DFT results

r2SCAN+rVV10 predicts that the reaction Al-O + NH3 → Al-NH2 + H-O of one molecule with one Al-O bond in amorphous Al2SiO5 (at one 1.8 Å bond picked as typical, with the attacked Al bonded to 4 O, and the leaving O to 1 Si and 2 Al at angles of 92° and 138° to the bond, before the molecule comes) (remark: a learned potential made the glass) has a Bader charge on Al at the site of attack of 2.49 e and a net atomic charge of the leaving O from Bader analysis of -1.67 e.
r2SCAN+rVV10 predicts that the reaction Al-N + H2 → Al-H + H-N of one molecule with one Al-N bond in vitreous Al3O3N (at one 1.85 Å bond picked as typical, with the attacked Al bonded to 2 O and 2 N, and the leaving N to 4 Al at angles of 85°, 107° and 125° to the bond, with the molecule beside it, before it reacts) (remark: a learned potential made the glass) has a Bader charge on Al at the site of attack of 2.43 e, a net atomic charge of the leaving N from Bader analysis of -2.37 e, a Bader charge q of the attacking H from the incoming molecule of -0.04 e and a transferred-H Bader charge of -0.03 e.
r2SCAN+rVV10 predicts that the reaction Al-O + HCl → Al-Cl + H-O of one molecule with one Al-O bond in amorphous HfAl2O5 (at one 1.68 Å bond picked as typical, with the attacked Al bonded to 4 O, and the leaving O to 2 Al at an angle of 139° to the bond, in the product) (remark: a learned potential made the glass; other bonds change too; the molecule falls apart with no barrier; the attacked bond doesn't fully break) has a Bader charge on Al at the site of attack of 2.50 e, a net atomic charge of the leaving O from Bader analysis of -1.55 e, a q_Bader(Cl of the molecule) of -0.78 e and a transferred-H Bader charge of 0.67 e.